Computed values

Q: What does r2SCAN meta-GGA give for a vacancy–H defect pair (V_Al–Hᵢ) in copper dialuminide [I4/mcm] (remark: not checked against measurements)?
A: The ΔE_f relative to the most stable H site (Cu-rich limit set by E_f = 0 for a native defect) is 0.76 eV, the ΔE_f relative to the most stable H site (Al-rich limit set by E_f = 0 for a native defect) is 1.20 eV and the formation energy relative to the most stable H site, at the midpoint of the chemical potential range is 0.98 eV.

Task: estimate the r2SCAN meta-GGA result for a vacancy–H defect pair (V_Cu–Hᵢ) in CuAl [C2/m] (Cu(4i) vacancy, first neighbor Al at 2.49 Å, β = 125°) (remark: not checked against measurements).
Answer: ΔE_f relative to the most stable H site (Cu-rich limit set by E_f = 0 for a native defect) 0.25 eV, ΔE_f relative to the most stable H site (Al-rich limit set by E_f = 0 for a native defect) 0.00 eV and formation energy relative to the most stable H site, at the midpoint of the chemical potential range 0.02 eV